First-principles data

According to r2SCAN+rVV10 with HSE06 band edges, Zr on Pa's site in RbPaS3 (space group Pm-3m) (in the growth that favours it most) (remark: further charges may be stable) has a formation energy with Fermi level in mid gap of 0.14 eV.

According to DFT-HSE06, the MgB4 (101) surface (space group Pnma) (terminated by 2 B over B, from the bulk band edges) has an electron affinity of 2.88 eV.

According to DD-RSH-CAM, a Cd antisite on the Li site in wurtz-stannite Li2CdSiS4 has a transition level above valence band (+1/-1) of 4.35 eV and a transition level below conduction band (+1/-1) of 0.42 eV.

According to r2SCAN+rVV10, the (010) surface of Y5GaS9 (space group P-1) (ending in Y over Ga) has a surface energy of 0.85 J/m2.

According to DFT-HSE06, interstitial Zr diffusion in 4H-SiC (q = 0, unpaired electrons: 2) (remark: If the spin changes on the way, to 0 unpaired electrons, the barrier in r2SCAN could be as low as 1.45 eV; If the spin changes on the way, to 0 unpaired electrons, the barrier in HSE06 could be as low as 1.50 eV; this method missed its lab check) has a migration barrier (within the (0 0 1) plane) of 1.98 eV.

According to DFT-HSE06, an O-site vacancy neighboring an In-site vacancy in bixbyite In2O3 (space group Ia-3) (remark: the host may rearrange around v_In–v_O(+3); the host may rearrange around v_In(+1)) has a binding energy (positive if they attract) (v_In(+1) + v_O(+2) → v_In–v_O(+3)) of 0.83 eV.

According to r2SCAN+U, the FeB2O4 (011) surface (space group P-1) (terminated by B over 2 O) has a surface energy of 0.46 J/m2.

According to r2SCAN+rVV10 with HSE06 band edges, a Ni substitutional on Mg in ordered Mg0.25Cd0.75Se (space group P-43m) has a zero phonon line (electron capture at charge +1) of 1.68 eV, a relaxation energy (electron capture at charge +1) of 0.28 eV, a mean phonon energy (electron capture at charge +1) of 20 meV, a lower bound on the Huang Rhys factor (electron capture at charge +1) of 13.8, a classical barrier to nonradiative capture (electron capture at charge +1) of 1.77 eV and an emission peak if radiative (electron capture at charge +1) of 1.40 eV.

At the DFT-HSE06 level, a F interstitial defect neighboring a C substitutional on Si in alpha-quartz SiO2 (remark: C_Si–F_i(+1) can rearrange into a lower defect; C_Si–F_i can rearrange into a lower defect; shallow levels aren't counted) shows a highest stable charge of 1 e.

At the r2SCAN with HSE06 band edges level, a H interstitial defect in Ca3Al2P4 (space group C2/c) (in the growth environment that most promotes this defect) shows a formation energy with Fermi level in mid gap of 1.53 eV.

At the r2SCAN+rVV10 level, ScAsS3 (space group Pnma) shows a formation energy of -1.15 eV/atom.

According to DFT-HSE06, Cu on Mg's site in Cs4Mg3H10 (space group Cmce) (site 4a at 0 0 0) (remark: further charges may be stable) has a transition level above valence band (+3/+2) of 0.43 eV, a transition level below conduction band (+3/+2) of 3.84 eV, a transition level above valence band (+2/+1) of 0.69 eV, a transition level below conduction band (+2/+1) of 3.58 eV, a transition level above valence band (+1/-1) of 2.56 eV and a transition level below conduction band (+1/-1) of 1.71 eV.

According to PBE0, Ga on Al's site next to N on O's site in θ-Al2O3 (space group C2/m) has a transition level above valence band (+3/+1) of 0.41 eV, a transition level above valence band (+1/0) of 1.71 eV and a transition level above valence band (0/-1) of 3.00 eV.

According to DFT-HSE06, C on N's site next to C on N's site in wurtzite AlN (space group P63mc) has a binding energy (positive if they attract) (Fermi level at mid-gap) of -0.57 eV, a binding energy (positive if they attract) (Fermi level at the conduction band's bottom) of -0.57 eV and a binding energy (positive if they attract) (between neutral defects) of 0.60 eV.

At the DFT-r2SCAN level, the Ba5Sr4 (100) surface (space group I4/mmm) (terminated by 2 Ba over Sr) shows a work function of 2.37 eV.

According to DFT-r2SCAN, the (11-1) surface of CaNbF7 (space group P21/m) (ending in F over 3 F) has a calculated gap at face of 4.97 eV.